DFT results

F diffusion into the Si-terminated C54-TiSi₂(111) surface, axes a < b < c, the most weakly bound atom of an adsorbed layer of 4.4 F atoms/nm² (3 per cell), with the others left on the surface, from its most stable site up to 2.15 Å deep to that 2.15 to 4.3 Å deep / r²SCAN+rVV10 on rescaled rev-vdW-DF2 geometries (remark: not checked against measurements; the clean surface is partly reconstructed; a lower route may have been missed) / energy barrier for the entire pathway, neglecting zero-point vibrational energy: 0.42 eV
(0001) surface of β-Si₃N₄ covered with NH₂ (6.0 nm⁻²) and NH (6.0 nm⁻²), reaction N-SiH2I* + H → N-SiHI* + H2 (hydrogen abstraction by a radical; following N-H* + SiH2I2 → N-SiH2I* + HI; the grafted Si is bonded to one NH of the surface), 1.50 nm² cell / HSE06-D3(BJ)//r²SCAN+rVV10 with a ωB97M-V cluster correction (remark: not checked against measurements; no saddle was found) / overall activation energy (maximum energy increase from any state to any later state, including desorption): 0.07 eV